Formula  Space group  System  Method  Result
C13H14BrNO2S2  P-1  -  r2SCAN+rVV10  Br quadrupolar coupling constant C_Q (absolute value) 562 MHz; Br NQR frequency ν_NQR (highest line) 281 MHz
VNi12Sb3  No. 123  121Sb Mössbauer resonance  DFT-r2SCAN  average isomer shift relative to InSb 3.18 mm/s
Ni2CuAl4  No. 166  -  DFT-r2SCAN  ΔH_f -0.49 eV atom⁻¹
Cs2NaInH6  No. 225  -  DFT-r2SCAN  G 17.0 GPa; Young's modulus 41.1 GPa; ν 0.21; ρ 3.92 g/cm^3; bulk modulus of elasticity 23.5 GPa; universal elastic anisotropy index 0.65